{"formula": "tin(IV) oxide", "sg": "C2/m", "xc": "DFT (r2SCAN)", "mean distance from the Sn site to its first shell of neighbours [Å]": 2.059}
{"formula": "SnSTe", "sg": "C2/m", "xc": "r2SCAN+rVV10", "mean distance from the Sn site to its first shell of neighbours [Å]": 2.628}
{"formula": "Sn4F4I3Br", "sg": "Cm", "xc": "r2SCAN+rVV10", "mean distance from the Sn site to its first shell of neighbours [Å]": 2.144}